According to r²SCAN, an H atom (of a hydroxyl; nearest O at 0.996 and 1.64 Å; its O has In at 2.28 Å (which has 6 O), In at 2.29 Å (6 O), In at 2.45 Å (6 O)) at interstitial H (charge -1; as a hydroxyl; nearest metals In at 2.6 Å, In at 2.8 Å, In at 2.8 Å, In at 2.8 Å and In at 2.8 Å) in amorphous InZnO_x (In/Zn = 5/1) (remark: such values missed their lab check, which had only other elements; a learned potential made the glass; it may ionize in a larger cell; metals trap two of the electrons, and in HSE06 such forms are almost never as stable as charge +1; includes a lasting rearrangement of the glass) has a ²H NMR quadrupolar coupling parameter C_Q of 0.202 MHz and a quadrupole asymmetry parameter η of 0.02.
According to r²SCAN, an H atom (of a hydroxyl; nearest O at 0.999 and 1.65 Å; its O has Ga at 1.89 Å (which has 4 O), Ga at 2.15 Å (5 O)) at interstitial H (charge +1; as a hydroxyl; nearest metals Ga at 2.4 Å, Zn at 2.6 Å, Zn at 2.6 Å, Ga at 2.6 Å and Zn at 2.7 Å) in amorphous GaZnO_x (Ga/Zn = 1/1) (remark: such values missed their lab check, which had only other elements; a learned potential made the glass) has a ²H NMR quadrupolar coupling parameter C_Q of 0.194 MHz and a quadrupole asymmetry parameter η of 0.13.
At the HSE06 on r²SCAN geometries level, an H atom (neighbours Ga at 1.58 Å (which has 4 O); nearest O at 2.56 and 2.73 Å) at an O vacancy holding two H (charge +2; as one H on metal and a hydroxyl; the missing O was bonded to 3 Ga; nearest metals Ga at 1.9 Å, Ga at 2.2 Å, Ga at 2.3 Å, In at 3.5 Å and Ga at 3.7 Å) in amorphous InGaO_x (In/Ga = 1/5) (remark: such values missed their lab check, which had only other elements; a learned potential made the glass) shows a ²H NMR quadrupolar coupling parameter C_Q of 0.083 MHz and a quadrupole asymmetry parameter η of 0.07.
According to r²SCAN, an H atom (neighbours Ga at 1.52 Å (which has 3 O); nearest O at 2.60 and 2.65 Å) at an O vacancy holding one H (charge -1; as H on metal; the missing O was bonded to 1 In, 1 Ga and 1 Zn; nearest metals In at 1.7 Å, Ga at 1.8 Å, Ga at 2.7 Å, Ga at 3.1 Å and In at 3.7 Å) in amorphous In-Ga-Zn oxide (In:Ga:Zn = 3:2:1) (remark: such values missed their lab check, which had only other elements; a learned potential made the glass; metals trap two of the electrons, and in HSE06 such forms are almost never as stable as charge +1; includes a lasting rearrangement of the glass) has a ²H NMR quadrupolar coupling parameter C_Q of 0.086 MHz and a quadrupole asymmetry parameter η of 0.02.
According to HSE06 on r²SCAN geometries, an H atom (neighbours Zn at 1.73 Å (which has 3 O), Ga at 1.77 Å (4 O); nearest O at 2.51 and 2.59 Å) at an O vacancy holding two H (charge 0; as two H on metals; the missing O was bonded to 1 In, 1 Ga and 1 Zn; nearest metals Zn at 2.1 Å, Ga at 2.2 Å, In at 2.6 Å, Ga at 2.8 Å and Zn at 3.1 Å) in non-crystalline In–Ga–Zn oxide with [In]:[Ga]:[Zn] = 1:4:1 (remark: such values missed their lab check, which had only other elements; a learned potential made the glass) has a ²H NMR quadrupolar coupling parameter C_Q of 0.073 MHz and a quadrupole asymmetry parameter η of 0.06.
According to HSE06 on r²SCAN geometries, an H atom (neighbours Zn at 1.61 Å (which has 3 O), Ga at 1.84 Å (3 O); nearest O at 2.48 and 2.54 Å) at an O vacancy holding one H (charge -1; as H on metal; the missing O was bonded to 1 In, 1 Ga and 1 Zn; nearest metals Ga at 1.5 Å, Zn at 1.9 Å, In at 2.0 Å, Zn at 3.4 Å and Zn at 3.7 Å) in non-crystalline In–Ga–Zn oxide with [In]:[Ga]:[Zn] = 2:1:2 (remark: such values missed their lab check, which had only other elements; a learned potential made the glass; it may ionize in a larger cell; metals trap two of the electrons, and in HSE06 such forms are almost never as stable as charge +1) has a ²H NMR quadrupolar coupling parameter C_Q of 0.063 MHz and a quadrupole asymmetry parameter η of 0.42.
According to LAK on r²SCAN geometries, an H atom (neighbours Ga at 1.65 Å (which has 4 O), In at 1.93 Å (5 O); nearest O at 2.41 and 2.42 Å) at interstitial H (charge -1; as H on metal; nearest metals Ga at 1.6 Å, In at 1.9 Å, Zn at 2.7 Å, Zn at 3.0 Å and Ga at 3.2 Å) in non-crystalline In–Ga–Zn oxide with [In]:[Ga]:[Zn] = 2:1:3 (remark: such values missed their lab check, which had only other elements; a learned potential made the glass; usually not the lowest form at this charge) has a ²H NMR quadrupolar coupling parameter C_Q of 0.077 MHz and a quadrupole asymmetry parameter η of 0.20.
At the r²SCAN level, an H atom (of a hydroxyl; nearest O at 0.970 and 2.18 Å; its O has Ga at 1.96 Å (which has 4 O), Ga at 2.23 Å (5 O), In at 2.38 Å (6 O)) at an O vacancy holding two H (charge +2; as one H on metal and a hydroxyl; the missing O was bonded to 3 Ga; nearest metals Ga at 1.8 Å, Ga at 2.3 Å, Ga at 2.7 Å, Ga at 3.0 Å and Ga at 3.0 Å) in amorphous In-Ga oxide (In:Ga = 1:2) (remark: such values missed their lab check, which had only other elements; a learned potential made the glass) shows a ²H NMR quadrupolar coupling parameter C_Q of 0.283 MHz and a quadrupole asymmetry parameter η of 0.05.
According to LAK on r²SCAN geometries, an H atom (of a hydroxyl; nearest O at 0.969 and 2.25 Å; its O has Ga at 1.88 Å (which has 4 O), In at 2.18 Å (6 O)) at interstitial H (charge +1; as a hydroxyl; nearest metals Ga at 2.4 Å, In at 2.6 Å, Zn at 2.7 Å, Ga at 2.9 Å and Zn at 3.4 Å) in amorphous InGaZnO4 of low density (5.24 g/cm³) (remark: such values missed their lab check, which had only other elements; a learned potential made the glass) has a ²H NMR quadrupolar coupling parameter C_Q of 0.288 MHz and a quadrupole asymmetry parameter η of 0.06.
According to r²SCAN, an H atom (of a hydroxyl; nearest O at 0.991 and 1.85 Å; its O has In at 2.12 Å (which has 5 O), In at 2.14 Å (5 O), In at 2.63 Å (6 O)) at interstitial H (charge +1; as a hydroxyl; nearest metals Ga at 2.6 Å, In at 2.7 Å, In at 2.8 Å, In at 2.9 Å and Zn at 3.3 Å) in non-crystalline In–Ga–Zn oxide with [In]:[Ga]:[Zn] = 5:1:6 (remark: such values missed their lab check, which had only other elements; a learned potential made the glass) has a ²H NMR quadrupolar coupling parameter C_Q of 0.221 MHz and a quadrupole asymmetry parameter η of 0.04.
According to r²SCAN, an H atom (neighbours Ga at 1.56 Å (which has 3 O), Zn at 2.24 Å (3 O); nearest O at 2.64 and 2.70 Å) at an O vacancy holding one H (charge +1; as H on metal; the missing O was bonded to 2 Ga and 1 Zn; nearest metals Ga at 1.8 Å, Zn at 2.1 Å, Ga at 2.7 Å, Ga at 3.6 Å and Ga at 3.6 Å) in amorphous Ga-Zn oxide (Ga:Zn = 2:1) (remark: such values missed their lab check, which had only other elements; a learned potential made the glass) has a ²H NMR quadrupolar coupling parameter C_Q of 0.074 MHz and a quadrupole asymmetry parameter η of 0.15.
At the LAK on r²SCAN geometries level, an H atom (of a hydroxyl; nearest O at 0.967 and 2.47 Å; its O has In at 2.20 Å (which has 6 O), In at 2.21 Å (6 O), In at 2.38 Å (5 O)) at interstitial H (charge +1; as a hydroxyl; nearest metals In at 2.6 Å, In at 2.7 Å, In at 2.7 Å, In at 3.0 Å and In at 3.1 Å) in non-crystalline In–Ga–Zn oxide with [In]:[Ga]:[Zn] = 4:1:1 (remark: such values missed their lab check, which had only other elements; a learned potential made the glass) shows a ²H NMR quadrupolar coupling parameter C_Q of 0.300 MHz and a quadrupole asymmetry parameter η of 0.03.
According to LAK on r²SCAN geometries, an H atom (neighbours Zn at 1.69 Å (which has 3 O), Zn at 1.72 Å (3 O); nearest O at 2.87 and 2.95 Å) at an O vacancy holding one H (charge +1; as H on metal; the missing O was bonded to 1 In and 3 Zn; nearest metals Zn at 2.0 Å, Zn at 2.2 Å, In at 2.6 Å, Zn at 2.7 Å and Zn at 3.2 Å) in amorphous InZnO_x (In/Zn = 1/5) (remark: such values missed their lab check, which had only other elements; a learned potential made the glass) has a ²H NMR quadrupolar coupling parameter C_Q of 0.050 MHz and a quadrupole asymmetry parameter η of 0.58.
According to LAK on r²SCAN geometries, an H atom (neighbours In at 1.76 Å (which has 4 O), In at 2.44 Å (5 O); nearest O at 2.39 and 2.53 Å) at an O vacancy with one H 4.2 Å away (charge +1; as H on metal; the missing O was bonded to 3 In and 1 Zn; the metals nearest to the vacant site are In at 2.0 Å, In at 2.3 Å, In at 2.5 Å, Zn at 2.6 Å and Zn at 2.6 Å) in amorphous InZnO_x (In/Zn = 1/1) (remark: such values missed their lab check, which had only other elements; a learned potential made the glass) has a ²H NMR quadrupolar coupling parameter C_Q of 0.061 MHz and a quadrupole asymmetry parameter η of 0.06.
At the HSE06 on r²SCAN geometries level, an H atom (neighbours Zn at 1.66 Å (which has 3 O), Zn at 1.69 Å (2 O); nearest O at 2.63 and 2.93 Å) at an O vacancy holding one H (charge -1; as H on metal; the missing O was bonded to 1 Ga and 2 Zn; nearest metals Zn at 1.4 Å, Ga at 1.6 Å, Zn at 2.3 Å, Zn at 3.2 Å and Zn at 3.3 Å) in amorphous GaZnO_x (Ga/Zn = 1/2) (remark: such values missed their lab check, which had only other elements; a learned potential made the glass; metals trap two of the electrons, and in HSE06 such forms are almost never as stable as charge +1) shows a ²H NMR quadrupolar coupling parameter C_Q of 0.065 MHz and a quadrupole asymmetry parameter η of 0.42.
At the HSE06 on r²SCAN geometries level, an H atom (of a hydroxyl; nearest O at 0.993 and 1.62 Å; its O has In at 2.23 Å (which has 5 O), In at 2.27 Å (6 O), In at 2.42 Å (6 O)) at interstitial H (charge -1; as a hydroxyl; nearest metals In at 2.6 Å, In at 2.7 Å, In at 2.7 Å, In at 2.8 Å and In at 2.9 Å) in amorphous In2O3 (a-In2O3) (remark: such values missed their lab check, which had only other elements; a learned potential made the glass; it may ionize in a larger cell; metals trap two of the electrons, and in HSE06 such forms are almost never as stable as charge +1; includes a lasting rearrangement of the glass) shows a ²H NMR quadrupolar coupling parameter C_Q of 0.208 MHz and a quadrupole asymmetry parameter η of 0.00.
According to r²SCAN, an H atom (neighbours Zn at 1.60 Å (which has 3 O), Zn at 1.77 Å (3 O); nearest O at 2.62 and 2.81 Å) at interstitial H (charge -1; as H on metal; nearest metals Zn at 1.6 Å, Zn at 1.8 Å, Zn at 2.9 Å, In at 3.3 Å and Ga at 3.5 Å) in amorphous In-Ga-Zn oxide (In:Ga:Zn = 1:2:1) (remark: such values missed their lab check, which had only other elements; a learned potential made the glass; usually not the lowest form at this charge; includes a lasting rearrangement of the glass) has a ²H NMR quadrupolar coupling parameter C_Q of 0.074 MHz and a quadrupole asymmetry parameter η of 0.20.
At the r²SCAN level, an H atom (of a hydroxyl; nearest O at 1.002 and 1.54 Å; its O has Ga at 1.94 Å (which has 6 O), In at 2.09 Å (4 O)) at interstitial H (charge -1; as a hydroxyl; nearest metals Ga at 2.3 Å, In at 2.6 Å, In at 2.7 Å, Ga at 2.7 Å and Ga at 2.7 Å) in amorphous InGaO_x (In/Ga = 1/1) (remark: such values missed their lab check, which had only other elements; a learned potential made the glass; metals trap two of the electrons, and in HSE06 such forms are almost never as stable as charge +1; includes a lasting rearrangement of the glass) shows a ²H NMR quadrupolar coupling parameter C_Q of 0.182 MHz and a quadrupole asymmetry parameter η of 0.16.
At the HSE06 on r²SCAN geometries level, an H atom (neighbours Ga at 1.73 Å (which has 3 O), In at 2.06 Å (5 O), In at 2.34 Å (5 O); nearest O at 2.60 and 2.76 Å) at an O vacancy holding one H (charge +1; as H on metal; the missing O was bonded to 2 In and 1 Ga; nearest metals Ga at 1.9 Å, In at 2.1 Å, In at 2.2 Å, In at 3.4 Å and In at 3.6 Å) in amorphous InGaO_x (In/Ga = 2/1) (remark: such values missed their lab check, which had only other elements; a learned potential made the glass) shows a ²H NMR quadrupolar coupling parameter C_Q of 0.049 MHz and a quadrupole asymmetry parameter η of 0.51.
According to LAK on r²SCAN geometries, an H atom (neighbours Ga at 1.57 Å (which has 3 O), Ga at 2.18 Å (4 O); nearest O at 2.48 and 2.58 Å) at an O vacancy holding two H (charge +2; as one H on metal and a hydroxyl; the missing O was bonded to 2 Ga and 1 Zn; nearest metals Ga at 1.8 Å, Ga at 2.1 Å, Zn at 2.5 Å, Ga at 2.9 Å and Ga at 3.1 Å) in amorphous Ga-Zn oxide (Ga:Zn = 5:1) (remark: such values missed their lab check, which had only other elements; a learned potential made the glass) has a ²H NMR quadrupolar coupling parameter C_Q of 0.089 MHz and a quadrupole asymmetry parameter η of 0.03.
According to LAK on r²SCAN geometries, an H atom (neighbours Zn at 1.61 Å (which has 3 O), Zn at 1.67 Å (3 O); nearest O at 2.75 and 2.76 Å) at interstitial H (charge -1; as H on metal; nearest metals Zn at 1.6 Å, Zn at 1.7 Å, Ga at 3.3 Å, Zn at 3.4 Å and Zn at 3.5 Å) in amorphous GaZnO_x (Ga/Zn = 1/5) (remark: such values missed their lab check, which had only other elements; a learned potential made the glass; usually not the lowest form at this charge; includes a lasting rearrangement of the glass) has a ²H NMR quadrupolar coupling parameter C_Q of 0.070 MHz and a quadrupole asymmetry parameter η of 0.49.
At the r²SCAN level, an H atom (neighbours Zn at 1.62 Å (which has 3 O), In at 2.00 Å (5 O); nearest O at 2.52 and 2.53 Å) at an O vacancy with one H 3.9 Å away (charge -1; as H on metal; the missing O was bonded to 2 In and 1 Zn; the metals nearest to the vacant site are Ga at 1.1 Å, Zn at 1.8 Å, Zn at 2.0 Å, In at 3.3 Å and Zn at 3.4 Å) in amorphous In-Ga-Zn oxide (In:Ga:Zn = 3:1:1) (remark: such values missed their lab check, which had only other elements; a learned potential made the glass; it may ionize in a larger cell; metals trap two of the electrons, and in HSE06 such forms are almost never as stable as charge +1) shows a ²H NMR quadrupolar coupling parameter C_Q of 0.055 MHz and a quadrupole asymmetry parameter η of 0.40.
At the LAK on r²SCAN geometries level, an H atom (neighbours Ga at 1.63 Å (which has 3 O), Zn at 1.92 Å (3 O); nearest O at 2.82 and 2.86 Å) at an O vacancy holding one H (charge +1; as H on metal; the missing O was bonded to 2 Ga and 1 Zn; nearest metals Ga at 1.8 Å, Zn at 2.2 Å, Ga at 2.9 Å, Zn at 3.1 Å and Zn at 3.2 Å) in non-crystalline In–Ga–Zn oxide with [In]:[Ga]:[Zn] = 1:1:2 (remark: such values missed their lab check, which had only other elements; a learned potential made the glass; includes a lasting rearrangement of the glass) shows a ²H NMR quadrupolar coupling parameter C_Q of 0.075 MHz and a quadrupole asymmetry parameter η of 0.13.
At the r²SCAN level, an H atom (neighbours Zn at 1.67 Å (which has 3 O), Zn at 1.74 Å (4 O); nearest O at 2.51 and 2.56 Å) at an O vacancy with one H 2.2 Å away (charge -1; as H on metal; the missing O was bonded to 1 In and 3 Zn; the metals nearest to the vacant site are Zn at 1.6 Å, In at 1.9 Å, Zn at 2.1 Å, Zn at 2.2 Å and Zn at 3.2 Å) in amorphous In-Zn oxide (In:Zn = 1:3) (remark: such values missed their lab check, which had only other elements; a learned potential made the glass; the structure isn't a minimum in HSE06; it may ionize in a larger cell; metals trap two of the electrons, and in HSE06 such forms are almost never as stable as charge +1) shows a ²H NMR quadrupolar coupling parameter C_Q of 0.048 MHz and a quadrupole asymmetry parameter η of 0.53.